Computed values

crystal  system  functional  remark  interatomic distance between bonded C and O atoms [angstrom]  interatomic distance between bonded C and Mo atoms [angstrom]  Δz above the uppermost heavy atom of the adsorbate-free surface [angstrom]
Cu(100) (clean surface)  C atom (in C5MoO5; bonded to O and Mo) of reacted Mo(CO)6 (split into C5MoO5 (on Cu) and CO (on Cu)), adsorption density 0.99 nm⁻²  r2SCAN+rVV10  other products may be lower  1.14  2.00  4.1
bare monoclinic-phase HfO2 (001) substrate  C atom (bonded to O and Mo; one of 5 alike) of intact adsorbed Mo(CO)6, adsorption density 0.95 nm⁻²  r2SCAN+rVV10  the surface is metastable, as it has a lower form; a bond of the surface opens  1.14  2.06  3.0